{"compound": "TaWMo3N5", "space_group": "P3m1", "system": "neutral Ta vacancy, 40-atom cell", "method": "DFT-PBEsol", "remark": "doubtful: the cell may not be fully relaxed", "density of states within about 0.4 eV of the Fermi level [states/eV per atom]": 0.467}
{"compound": "Sc2MoGa5", "space_group": "I4mm", "system": "neutral Sc vacancy, 32-atom cell", "method": "r2SCAN+SOC", "density of states within about 0.4 eV of the Fermi level [states/eV per atom]": 0.370}
{"compound": "Ca2AlO4", "space_group": "No. 139", "system": "neutral Al vacancy, 35-atom cell, from the pure elements", "method": "DFT-r2SCAN", "defect formation energy [eV]": 13.6}
{"compound": "CsZnAgS2", "space_group": "No. 67", "method": "SCAN", "remark": "doubtful: it includes the strain energy of another functional's geometry", "energy of formation [eV/atom]": -0.9}
{"compound": "VNi", "space_group": "No. 129", "method": "r2SCAN+rVV10", "density of states within about 0.4 eV of the Fermi level [states/eV per atom]": 0.853}
{"compound": "14H-lead iodide", "system": "2D sheet, 4 layers", "method": "r2SCAN+rVV10+SOC", "cleavage energy [J/m2]": 0.2}
{"compound": "Tl3SeF", "space_group": "No. 11", "system": "(010) facet, 4.2 Å film", "method": "DFT-PBEsol", "electron affinity [eV]": 2.4}
{"compound": "Zr2ZnIn", "space_group": "P4/mmm", "system": "neutral In-on-Zn antisite, 32-atom cell", "method": "r2SCAN+SOC", "density of states within about 0.4 eV of the Fermi level [states/eV per atom]": 0.750}
{"compound": "Ti2SbS", "space_group": "No. 160", "method": "r2SCAN+D3(BJ)-ATM", "density of states within about 0.4 eV of the Fermi level [states/eV per atom]": 0.630}
{"compound": "Ti5MnIr6", "space_group": "No. 10", "system": "(001) facet, 6.6 Å film", "method": "DFT-HSE06", "remark": "not the ground state", "density of states within about 0.2 eV of the Fermi level [states/eV per atom]": 0.499, "spin polarisation near the Fermi level [%]": 26.30, "largest spin moment on one atom [μB]": 3.985}
{"compound": "K2NaIrCl6", "space_group": "No. 87", "system": "F atom occupying a Cl lattice site (2-fold site), 1 in 18", "method": "DFT-r2SCAN", "lattice constant a [Å]": 6.982, "lattice constant c [Å]": 10.09, "mean distance from the doped site to its nearest neighbour [Å]": 2.067, "change in volume per atom [%]": -1.755}
{"compound": "YCuS2", "space_group": "P3m1", "system": "(11-20) surface, 3.9 Å film", "method": "DFT-PBEsol", "electron affinity [eV]": 3.0}
{"compound": "ordered GeS0.5Se0.5", "space_group": "No. 26", "system": "2D sheet, 2 layers", "method": "rev-vdW-DF2", "remark": "doubtful", "mean electron mass [m_e]": 1.68}
{"compound": "SrCa11", "space_group": "No. 123", "system": "neutral Ca vacancy (site 2 of 5), 24-atom cell, Sr-rich", "method": "DFT-r2SCAN", "defect formation energy [eV]": 1.3}
{"compound": "KTlCu2Cl4", "space_group": "No. 23", "system": "(010) facet, 11.0 Å film", "method": "DFT-PBEsol", "ionization energy [eV]": 5.8}
{"compound": "SrCaScAgTe4", "space_group": "No. 10", "method": "DFT-PBEsol", "elastic Debye temperature [K]": 210.0}